Computed values

[PBEsol ΔSCF on r2SCAN geometries] m-HfO2(010) sandwiched by W(110) electrodes, W atom (bonded to 1 O at 2.31 Å and 8 W at 2.67 to 3.33 Å; 2.7 Å from the defect's centre; 0.3 Å outside the electrode's outer plane) at Si on Hf's site (2.8 Å into the monoclinic HfO2(010) from the electrode's outer plane) in a stack (remark: atoms' shifts narrowly missed their lab check; one small model of the interface; includes a wider rearrangement of the stack; atoms move off their sites): W 4f7/2 BE (vs. E_F, calibrated to one measured line) = 31.27 eV, W 4f binding energy shift with respect to the average peak position within the electrode without the defect = 0.18 eV, tungsten 4f chemical shift excluding final-state screening, referred to the average photoemission line inside the electrode when the defect is not present = 0.37 eV, contribution of final-state effects to the tungsten 4f XPS shift from the mean peak position inside the electrode of the defect-free system = -0.19 eV
[PBEsol ΔSCF on r2SCAN+rVV10 geometries] bare (110)-oriented tungsten surface, surface W atom (bonded to H and 10 W, and to C of the adsorbate; level with the adsorbate-free surface's top heavy atom) beside intact adsorbed benzotriazole, areal coverage of 0.88 per square nanometer (remark: its lab check passed, but had no case like this): W 4f7/2 binding energy (referenced to the Fermi level, calibrated to one measured line) = 31.12 eV, W 4f7/2 BE shift from the substrate signal = -0.27 eV
[HSE06 ΔSCF on r2SCAN+rVV10 geometries] bare wurtzite ZnO(10-10), W atom (in F5W; bonded to 5 F, and to O of the surface) of the adsorbed product of the step WF6 → WF5* + F*, coverage 0.75 per nm² (remark: its lab check passed, but had no case like this; its calibration, in a metal, may not carry over; the product may have lower forms; less sure, as electrons probably drifted into a level that the hole pulls down; functionals disagree widely; less sure for a transition metal in a compound): E_B(W 4f7/2) (adsorbate-free surface E_vac = 0, calibrated to one experimental line) = 42.71 eV
[r2SCAN ΔSCF] amorphous SiO2 layer between (110)-oriented tungsten electrodes with an additional 1.8 oxygen atoms per square nanometre, W atom (bonded to 1 O at 2.05 Å and 10 W at 2.70 to 3.21 Å; bonded to the added O; 4.4 Å into the electrode from the electrode's other outer plane) at interstitial O (3.6 Å into the electrode from the electrode's outer plane) in a stack (remark: atoms' shifts narrowly missed their lab check; one small model of the interface; the stack has a lower, rebuilt form): W 4f7/2 BE (vs. E_F, calibrated to one measured line) = 31.34 eV, W 4f binding energy shift with respect to the average peak position within the electrode without the defect = 0.23 eV
[r2SCAN ΔSCF on r2SCAN+rVV10 geometries] bare (111)-oriented aluminum surface, W atom (in Cl4W; bonded to 4 Cl, and to 4 Al of the surface) of the adsorbed product of the step WCl5 → WCl4* + Cl*, areal coverage of 0.91 per square nanometer (remark: its lab check passed, but had no case like this; its calibration, in a metal, may not carry over; the product may have lower forms; about the mean of a spin-split line; less sure for a transition metal in a compound): W 4f7/2 binding energy (referenced to the Fermi level, calibrated to one measured line) = 31.57 eV
[r2SCAN ΔSCF] o-phase Hf0.5Zr0.5O2 with W(001) top and bottom electrodes and 6.0 added O per nm², W atom (bonded to 1 O at 1.95 Å, 1 N at 2.08 Å and 6 W at 2.72 to 3.32 Å; bonded to the added N; in the electrode's outer plane that the polarization points away from) at N on O's site (1.3 Å outside the electrode's outer plane that the polarization points away from) in a stack (remark: atoms' shifts narrowly missed their lab check; one small model of the interface; the stack has a lower, rebuilt form): W 4f7/2 BE (vs. E_F, calibrated to one measured line) = 31.35 eV, W 4f binding energy shift with respect to the average peak position within the electrode without the defect = 0.37 eV
[PBEsol ΔSCF on r2SCAN+rVV10 geometries] bare NiAl(110), W atom (bonded to 6 Cl, and to 2 Ni and 2 Al of the surface) of intact adsorbed WCl6, coverage 1.08 per nm² (remark: its lab check passed, but had no case like this; partly dissociated, with a bond stretched by over 18%; may be in another magnetic state; its calibration, in a metal, may not carry over; at best metastable, as a reacted form is lower; less sure for a transition metal in a compound): W 4f7/2 binding energy (referenced to the Fermi level, calibrated to one measured line) = 32.60 eV
[HSE06 ΔSCF on r2SCAN+rVV10 geometries] am-Al2O3 with a surface OH concentration of 7.2 per nm², W atom (in F5W; bonded to 5 F, and to O of the surface) of the adsorbed product of the step O-H* + WF6 → O-WF5* + HF, areal coverage of 0.90 per square nanometer (remark: its lab check passed, but had no case like this; one small patch, and a learned potential made the glass; the surface is metastable, as it has a lower form; its calibration, in a metal, may not carry over; the product may have lower forms; less sure, as electrons probably drifted into a level that the hole pulls down; functionals disagree widely; less sure for a transition metal in a compound): E_B(W 4f7/2) (adsorbate-free surface E_vac = 0, calibrated to one experimental line) = 43.21 eV